HSE06 gives rhombohedral Sb1 Se2 Tl1 (space group #160) a calculated minimum vertical gap between the valence and conduction bands of 0.36 eV. In the lab, Sb1 Se2 Tl1 (monoclinic, P21) shows a band gap of 0.82 eV (single crystal).
HSE06 gives double perovskite Ba2ZnMoO6 a calculated minimum vertical gap between the valence and conduction bands of 3.67 eV.
HSE06 gives ScOAt (space group Pmmn) a calculated minimum vertical gap between the valence and conduction bands of 2.67 eV.
r2SCAN+rVV10 gives tetragonal Ca(SCN)2 (calcium thiocyanate) (space group #137) a calculated minimum vertical gap between the valence and conduction bands of 4.27 eV.
HSE06 gives tetragonal Ca1 Ce1 F8 Li2 (space group #82) a calculated minimum vertical gap between the valence and conduction bands of 4.86 eV.
HSE06 predicts that monoclinic Ba3 Br4 Cl4 (space group #12) has a calculated minimum vertical gap between the valence and conduction bands of 3.21 eV.
HSE06 predicts that cubic Li3 S4 V1 (space group #215) has a calculated minimum vertical gap between the valence and conduction bands of 3.26 eV.
r²SCAN predicts that Cs2MoO4 (space group Pnma) has a calculated minimum vertical gap between the valence and conduction bands of 4.97 eV.